Calculated properties

PET-MAD-S 1.6 (machine-learned potential) gives rhombohedral TaTi₄C₂N₃ (R3m) a lowest optical phonon at the zone centre (negative if imaginary) of 98.12 cm⁻¹.
GFN1-xTB (tight binding) gives a sheet of MoSe2 (-1.5% biaxial strain in its plane) a lowest optical phonon at the zone centre (negative if imaginary) of 143.0 cm⁻¹.
Vashishta (force field) predicts that WZ indium phosphide (under uniaxial strain of +1.6% in the [11̄00] direction, other dimensions fixed) has a lowest optical phonon at the zone centre (negative if imaginary) of 78.66 cm⁻¹.
SCAN predicts that a 2D form of cadmium iodide (remark: doubtful: the result may have an error that comes from the set-up or the analysis) has a lowest optical phonon at the zone centre (negative if imaginary) of -35.50 cm⁻¹.
PET-OMat-S (machine-learned potential) gives hexagonal Ti₄SiN₃ (P6₃/mmc) a lowest optical phonon at the zone centre (negative if imaginary) of 72.05 cm⁻¹.
DFT (LDA) predicts that rhombohedral ordered Cd₀.₅Zn₀.₅Se (R3m) (biaxially strained by +2% in the (0001) plane, cell otherwise fixed) has a lowest optical phonon at the zone centre (negative if imaginary) of 44.82 cm⁻¹.
PW91 gives alpha-lanthanum dicarbide a lowest optical phonon at the zone centre (negative if imaginary) of 273.2 cm⁻¹.
DFT-PBEsol gives rhombohedral Nb₂LiKO₆ (R3) a lowest optical phonon at the zone centre (negative if imaginary) of 43.50 cm⁻¹.
DFT-PBEsol gives L12 AuPd₃ a lowest optical phonon at the zone centre (negative if imaginary) of 123.9 cm⁻¹.
GFN1-xTB (tight binding) predicts that Al2PAs (R3m) has a lowest optical phonon at the zone centre (negative if imaginary) of 42.96 cm⁻¹.
MACE-MPA-0 (machine-learned potential) predicts that a 2D form of magnesium oxide has a lowest optical phonon at the zone centre (negative if imaginary) of 220.5 cm⁻¹.
PET-OMAD-S (machine-learned potential) gives orthorhombic perovskite barium metaplumbate (under uniaxial strain of +0.5% in the [100] direction) a lowest optical phonon at the zone centre (negative if imaginary) of 61.28 cm⁻¹.